First-principles data

Task: estimate the r²SCAN result for the (100) surface of RbNaSe (P4/nmm) (4.8 Å film).
Answer: ionization potential 2.8 eV

Q: What does r2SCAN+D3(BJ)-ATM give for the (100) face of CuYOSe (P4/nmm, #129) (film thickness 5.8 Å)?
A: The ionization potential is 3.4 eV.

Q: What does GGA-PBEsol give for the (001) face of NaO4I (C2/c, #15) (film thickness 8.8 Å)?
A: The ionization potential is 8.2 eV.

Q: What does r²SCAN give for the (100) surface of CdZn4SSe4 (I-4m2) (6.0 Å film)?
A: The ionization potential is 5.7 eV.

Task: estimate the HSE06 result for the (100) face of rubidium gold copper telluride Rb2AuCuTe2 (C2/m, #12) (film thickness 8.0 Å).
Answer: ionization potential 4.1 eV

Q: What does GGA-PBEsol give for the (010) face of rubidium gold oxide Rb4Au2O (C2/m, #12) (film thickness 8.7 Å)?
A: The ionization potential is 2.7 eV.

Q: What does vdW-DF-cx give for a slab model of the (100) surface of MoCs2OF5 (~10 Å thick ({110} of the parent cubic lattice), outermost F replaced by Br)?
A: The ionization potential is 5.0 eV.

Task: estimate the LDA result for the (11-20) face of Al5PSb4 (R3m, #160) (film thickness 4.3 Å).
Answer: ionization potential 5.4 eV